Q: What does r2SCAN with HSE06's shift give for niobium titanium tellurium oxide glass (Nb/(Nb+Ti+Te) = 0.17, Ti/(Nb+Ti+Te) = 0.12) (remark: a learned potential made the glass)?
A: The calculated Tauc gap is 3.59 eV and the refractive index at 633 nm is 2.209.